Simulation summary

Compound	Space group	Case	Theory	Result
ThBa₃Se₇	Imm2, no. 44	(100) slab	r2SCAN+rVV10	ionisation energy 4.62 eV
orthorhombic Sr2Si	Pnma	-	r2SCAN+rVV10	compression modulus 32 GPa